Computed values

| Compound | Symmetry | Functional | Remark | Formation enthalpy [eV/atom] |
|---|---|---|---|---|
| Cd₂Zn₄STe₅ | Cm | HSE | - | -0.6 |
| K₂TlVSe₄ | I4̄2m | BEEF-vdW | doubtful: it includes the strain energy of another functional's geometry | -0.9 |
| Ag₄Cu₃ | C2/m | r²SCAN | - | 0.1 |
| ScPd₆PbGe | P6̄ | GGA-PBEsol | - | -0.5 |